Computed values

rhombohedral Ti2N (dititanium nitride) [R-3m] by r2SCAN => mean Bader basin volume (Ti) 12.9 Å³, mean Bader basin volume (N) 11.6 Å³
orthorhombic GaCuTi4 [Cmmm] by r2SCAN => mean Bader basin volume (Ti) 13.2 Å³, mean Bader basin volume (Cu) 18.1 Å³, mean Bader basin volume (Ga) 20.9 Å³
triclinic C12H11NO6 [P-1] by r2SCAN+rVV10 => mean Bader basin volume (C) 9.0 Å³, mean Bader basin volume (H) 6.2 Å³, mean Bader basin volume (O) 15.8 Å³, mean Bader basin volume (N) 7.0 Å³
trigonal CrTlTe2 [P-3m1] by r2SCAN+rVV10 => mean Bader basin volume (Tl) 30.9 Å³, mean Bader basin volume (Cr) 12.5 Å³, mean Bader basin volume (Te) 35.1 Å³
monoclinic Pb2GaSe2O6BrF2 [P2_1] by r2SCAN => mean Bader basin volume (Pb) 22.3 Å³, mean Bader basin volume (Ga) 6.8 Å³, mean Bader basin volume (Se) 15.0 Å³, mean Bader basin volume (Br) 33.0 Å³, mean Bader basin volume (O) 13.9 Å³, mean Bader basin volume (F) 14.6 Å³
rhombohedral Ga2RhMgSc4 [R-3m] by r2SCAN => mean Bader basin volume (Sc) 12.3 Å³, mean Bader basin volume (Mg) 8.5 Å³, mean Bader basin volume (Rh) 28.4 Å³, mean Bader basin volume (Ga) 32.7 Å³
monoclinic Pt2Ca3Si4 [C2/m] by r2SCAN => mean Bader basin volume (Ca) 13.9 Å³, mean Bader basin volume (Pt) 32.0 Å³, mean Bader basin volume (Si) 20.9 Å³
orthorhombic Rh2FeMn3As3 [Amm2] by r2SCAN => mean Bader basin volume (Mn) 11.4 Å³, mean Bader basin volume (Fe) 12.0 Å³, mean Bader basin volume (Rh) 16.9 Å³, mean Bader basin volume (As) 17.8 Å³
tetragonal BiInNi2Hf2 [I-42d] by r2SCAN => mean Bader basin volume (Hf) 15.6 Å³, mean Bader basin volume (Ni) 17.5 Å³, mean Bader basin volume (In) 22.5 Å³, mean Bader basin volume (Bi) 27.1 Å³
tetragonal Al2Rh3Sc [P4/mmm] by r2SCAN => mean Bader basin volume (Sc) 9.6 Å³, mean Bader basin volume (Rh) 21.6 Å³, mean Bader basin volume (Al) 5.7 Å³
triclinic PdAgF6 [P-1] by r2SCAN => mean Bader basin volume (Ag) 14.9 Å³, mean Bader basin volume (Pd) 10.4 Å³, mean Bader basin volume (F) 13.5 Å³
Fr2NbF6 [C2/m] by r2SCAN => mean Bader basin volume (Fr) 37.9 Å³, mean Bader basin volume (Nb) 10.2 Å³, mean Bader basin volume (F) 16.3 Å³
hexagonal Ta4MnSe8 [P6_3/mmc] by r2SCAN => mean Bader basin volume (Mn) 12.0 Å³, mean Bader basin volume (Ta) 14.4 Å³, mean Bader basin volume (Se) 25.9 Å³
tetragonal In5IrNa [P4/mmm] by r2SCAN => mean Bader basin volume (Na) 8.8 Å³, mean Bader basin volume (Ir) 25.5 Å³, mean Bader basin volume (In) 25.3 Å³
HgCd4Te5 [R3m] by r2SCAN+rVV10 => mean Bader basin volume (Hg) 29.9 Å³, mean Bader basin volume (Cd) 24.6 Å³, mean Bader basin volume (Te) 43.6 Å³
monoclinic Fe2LiCsCl8 [C2/m] by r2SCAN+U+rVV10 => mean Bader basin volume (Cs) 38.8 Å³, mean Bader basin volume (Li) 3.7 Å³, mean Bader basin volume (Fe) 11.2 Å³, mean Bader basin volume (Cl) 32.6 Å³
triclinic RhCu2Ba2F12 [P-1] by r2SCAN+U => mean Bader basin volume (Ba) 23.5 Å³, mean Bader basin volume (Cu) 8.6 Å³, mean Bader basin volume (Rh) 10.4 Å³, mean Bader basin volume (F) 13.0 Å³
orthorhombic CuRhB [Fdd2] by r2SCAN => mean Bader basin volume (Rh) 14.8 Å³, mean Bader basin volume (Cu) 11.8 Å³, mean Bader basin volume (B) 7.3 Å³
RbCdGeAs2 [P-1] by r2SCAN+rVV10 => mean Bader basin volume (Rb) 28.1 Å³, mean Bader basin volume (Cd) 22.3 Å³, mean Bader basin volume (Ge) 19.0 Å³, mean Bader basin volume (As) 33.5 Å³
tetragonal SnMgPr [I4/mmm] by r2SCAN => mean Bader basin volume (Pr) 24.9 Å³, mean Bader basin volume (Mg) 12.1 Å³, mean Bader basin volume (Sn) 46.6 Å³
Ho2O2Se [P-3m1] by r2SCAN => mean Bader basin volume (Ho) 13.9 Å³, mean Bader basin volume (O) 13.9 Å³, mean Bader basin volume (Se) 28.9 Å³
orthorhombic GeO (germanium(II) oxide) [Pbcm] by r2SCAN+rVV10 => mean Bader basin volume (Ge) 17.7 Å³, mean Bader basin volume (O) 12.0 Å³
orthorhombic Rh5VTi2 [Pbam] by r2SCAN => mean Bader basin volume (Ti) 9.0 Å³, mean Bader basin volume (V) 9.1 Å³, mean Bader basin volume (Rh) 17.1 Å³
triclinic C28H22CuN8O6 [P-1] by r2SCAN+rVV10 => mean Bader basin volume (Cu) 13.6 Å³, mean Bader basin volume (C) 9.5 Å³, mean Bader basin volume (O) 16.6 Å³, mean Bader basin volume (N) 14.1 Å³, mean Bader basin volume (H) 4.6 Å³
filled skutterudite Fe4YbP12 by r2SCAN => mean Bader basin volume (Yb) 13.9 Å³, mean Bader basin volume (Fe) 10.0 Å³, mean Bader basin volume (P) 15.0 Å³
Li2InI3 [C2/m] by r2SCAN+rVV10 => mean Bader basin volume (Li) 4.1 Å³, mean Bader basin volume (In) 33.3 Å³, mean Bader basin volume (I) 55.2 Å³
LiY3S4 [Pm-3m] by r2SCAN => mean Bader basin volume (Li) 3.9 Å³, mean Bader basin volume (Y) 14.9 Å³, mean Bader basin volume (S) 29.2 Å³
hexagonal AuCuV4C2 [P-6m2] by r2SCAN => mean Bader basin volume (V) 9.3 Å³, mean Bader basin volume (Cu) 16.5 Å³, mean Bader basin volume (Au) 20.3 Å³, mean Bader basin volume (C) 10.4 Å³
orthorhombic Ir2RhMg3YGd2 [Amm2] by r2SCAN => mean Bader basin volume (Gd) 18.4 Å³, mean Bader basin volume (Y) 16.0 Å³, mean Bader basin volume (Mg) 6.9 Å³, mean Bader basin volume (Rh) 39.9 Å³, mean Bader basin volume (Ir) 36.2 Å³
hexagonal K3Sb7O9S3 [P6_3] by r2SCAN => mean Bader basin volume (K) 19.5 Å³, mean Bader basin volume (Sb) 22.1 Å³, mean Bader basin volume (O) 16.0 Å³, mean Bader basin volume (S) 31.4 Å³
tetragonal RhNiSrSb2 [P4/nmm] by r2SCAN => mean Bader basin volume (Sr) 18.7 Å³, mean Bader basin volume (Ni) 16.5 Å³, mean Bader basin volume (Rh) 22.4 Å³, mean Bader basin volume (Sb) 25.1 Å³
monoclinic Bi5Au2Ba4 [P2/m] by r2SCAN+rVV10 => mean Bader basin volume (Ba) 29.3 Å³, mean Bader basin volume (Au) 32.1 Å³, mean Bader basin volume (Bi) 41.4 Å³